Calculations on the band of the rock of CH2 bonded to C and Ru (mixed with the rock of CH3 bonded to C; C-C stretch of CH3 bonded to C; the higher in wavenumber of 2 such; one mode per cell) at the reacting site after the step Ru(dmbd)(CO)3 → Ru(dmbd)(CO)2* + CO* (dmbd = 2,3-dimethylbutadiene) on clean Al(111) (1.1 nm² surface cell) with rev-vdW-DF2 (remark: such values missed their lab check in r2SCAN+rVV10; the product may have lower forms) yield a wave number (harmonic) of 1169 cm⁻¹. Calculations on the reaction Al(iPr-amd)(C2H5)2* → Al(iPr-amd)(C2H5)* + C2H5* on Al-terminated NiAl(100) (iPr-amd: N,N'-diisopropylacetamidinate) with optB88-vdW//rev-vdW-DF2 (remark: the same calculation in rev-vdW-DF2 missed its lab check) yield a transition-state energy relative to the gas-phase reactant of -1.97 eV. Calculations on an interstitial Ag atom (Agᵢ) in cubic SrTiO₃ in Pm3̄m with r²SCAN (remark: the spin is unsure; a lower state may be missing) yield an unpaired-electron count n_unp at a net charge of +3 of 0.0, an unpaired-electron count n_unp at a net charge of +2 of 1, an unpaired-electron count n_unp at a net charge of +1 of 0.0 and a m_loc(Ag), q = +2, PAW-sphere projection of 0.34 μ_B. Calculations on Pd diffusion along the coincidence interface of Rh(111) with O-terminated α-quartz SiO₂(0001) (13:4 coincidence cell, rotation angle 13.9°, SiO₂ strained by -1.5% and -1.5%) with GGA-PBEsol (remark: the same calculation in r2SCAN missed its lab check; an idealized interface) yield an energy of the segregated solute minus that at its most stable site in bulk Rh of -0.50 eV. With G0W0@ωB97X-D3(BJ)//ωB97X-D3(BJ), we obtain for gaseous AlMe2(hfac) (name: (hexafluoroacetylacetonato)dimethylaluminium) (remark: not checked against measurements) a binding energy of occupied level 26 counted down from the HOMO, degenerate levels counted once of 33.7 eV and a binding energy of occupied level 27 counted down from the HOMO, degenerate levels counted once of 38.8 eV. Calculations on the gas-phase dissociation SiMe3(hfac)⁻ → SiMe2(hfac)⁻ + CH3 (hfac: hexafluoroacetylacetonato) with ωB97M-V//ωB97X-D3(BJ) (remark: not checked against measurements) yield an energy change on dissociation at 0 K of 1.43 eV. Calculations on the step TiBr₄* + H* → TiBr₃* + HBr* on Al-terminated Al₃Ti(110) at a pre-existing H coverage of 17.1 per nm² (supercell area of 1.4 nm²) with r²SCAN+rVV10//rev-vdW-DF2 (remark: the same calculation in rev-vdW-DF2 missed its lab check on clean surfaces' barriers; the barrier may be too high, as the path starts above the reactants' lowest state; the layer rearranges into a higher form than its reference, and a lower one may exist; the search may have missed a lower arrangement of the layer) yield an Ea relative to separately adsorbed reactants of 2.94 eV. With r²SCAN+rVV10//rev-vdW-DF2, we obtain for the reaction Pt(CH2CHCH2)2* → Pt(CH2CHCH2)* + CH2CHCH2* on Si-terminated PtSi(011) (axes b < a < c) precovered with 15.8 Si per nm² (1.58 nm² cell) (remark: the same calculation in rev-vdW-DF2 missed its lab check on clean surfaces' barriers; the barrier may be far too high, as the path may not begin at the reactant's lowest pose; the surface itself rearranges; the search may have missed a lower arrangement of the layer) a transition-state energy relative to the gas-phase reactant of -2.39 eV. With r²SCAN+rVV10, we obtain for an isolated TiO₂(101) slab of 6 cation layers cleaved from bulk anatase (I41/amd) (2×1 cell, bare, doped with 1 N for O and 1 F for O per 39 Å² cell, dopants in the second cation layer) (remark: not checked against measurements) a mean cation-only coordination number of N of 3, a mean nitrogen bond length ⟨d⟩ of 1.900 angstrom, an average Bader charge on the nitrogen atoms of -1.35 e, a mean cation-only coordination number of F of 3, a mean fluorine bond length ⟨d⟩ of 2.150 angstrom and an average Bader charge on the fluorine atoms of -0.79 e. With HSE06-D3(BJ)//r²SCAN+rVV10, we obtain for the reaction NH2* + H2S → SH* + NH3 (surface group's replacement) on amorphous Si2N2O with 1.7 NH2, 3.4 OH and 3.4 NH per nm² (cell area 1.18 nm²) (remark: not checked against measurements; one patch of a glass that a learned potential made) an E_ads before reaction (negative = bound) of -0.47 eV. Calculations on HfO₂ in the tetragonal P42/nmc structure with Nd replacing 6.25% of the cations, charge-balanced by vacancies on 1.56% of the O sites (Hf₃₀Nd₂O₆₃ SQS supercell, one configuration, matched to the polar phase's (001) plane at 0% biaxial strain, own lowest-energy orientation) with r²SCAN+rVV10 (remark: not checked against measurements; the tetragonal cell is distorted, and is tetragonal only on average) yield a mean electronic dielectric constant of 4.72. With r²SCAN+rVV10, we obtain for a shorted capacitor of monoclinic (P21/c) Hf0.5Zr0.5O2 (001) between O-ended IrO2(100) electrodes (8 cation planes thick, ordered alloy, clamped to the polar phase's lattice, twofold axis a along the polar phase's long axis, rutile IrO2 strained to fit the film, abrupt single-domain model) (remark: not checked against measurements; the reference film became distorted at an interface) an energy relative to the same capacitor with the film in the polar phase of 10 meV per formula unit and an interface-and-field contribution to the energy relative to the polar capacitor of 0.43 J m-2. Calculations on INT2, acid hydrolysis of the Si–N bond of silicon nitride cluster Si(NH₂)₂(OH)–NH₂ with H₃O⁺ in water (3 further explicit waters, etchant at 1 mol/L, associative path; at this point: adduct) with ωB97M-V/SMD//B3LYP-D4 yield a Si-N WBO (bond to leaving group) of 0.40. With r²SCAN+rVV10, we obtain for the etch step (*Si)2(*SiCl)SiCl + HCl(g) → (*Si)2SiCl2 + *SiHCl (HCl breaking the Si-Si dimer bond; doped with As; As in place of a subsurface Si, two bonds from the site) on Si(100)-(2×1), with one Cl on each dimer atom (1.18 nm² cell) (remark: a state is metallic, and so sensitive to the k-mesh) a Si-Cl distance at the transition state (a bond that the reaction forms) of 3.09 Å, a Si-H distance at the transition state (a bond that the reaction forms) of 1.75 Å, a chlorine–hydrogen separation in the transition state for the bond that breaks of 1.80 angstrom, a scissile Si–Si bond length in the transition-state geometry of 2.95 angstrom and a lower limit of the transition-state imaginary vibrational frequency of 734 cm⁻¹. With PBEsol on HSE06 geometries, we obtain for Si-site Tc (Tc_{Si}) in α-quartz SiO₂ (charge -1, spin 2, about C2 symmetry, nucleus: O with 2 Si at 1.60 to 1.61 Å, 3.98 Å from the atom with the most spin, mean of 2 alike) a ¹⁷O Fermi contact term of -1.05 MHz, a ¹⁷O dipolar hyperfine coupling T (A∥ = a_iso + 2T) of -0.25 MHz, an electric quadrupole interaction constant eQV_zz/h of O-17 of -5.02 MHz and a site spin magnetisation (Voronoi-cell integration) of 0.004 electrons. With a mean-field microkinetic model on r²SCAN+rVV10//rev-vdW-DF2 (worse than guessing on published processes), we obtain for MeCpRh(CHD)/NH₃ thermal ALD of Rh on Rh(211) (doses: 10 Pa for 2 s then 100 Pa for 10 s, with 5 s purges, chd: 1,3-cyclohexadiene) (remark: this model missed its lab check; every site acts as a step edge in the model; the precursor already loosens a ligand as it lands; the model has no sink for the precursor's carbon, so any that stays limits growth; the slab's lower magnetic state isn't used) a T_low of the atomic layer deposition window, scanned from 50 to 400 °C of 400 °C.